Simulation summary

When the gas-phase reaction HfI4 + Si(OH)(NH2)3 → Hf(OSi(NH2)3)I3 + HI (second reactant: a molecular model of a silanol on nitride; surface modeled: silicon nitride) is calculated with PW6B95-D3(BJ)//ωB97X-D3(BJ) (remark: not checked against measurements; another of the model's groups binds in the highest saddle, which may lie too low), the singlet TS enthalpy relative to isolated reactants (T = 298 K) is -51.9 kJ/mol.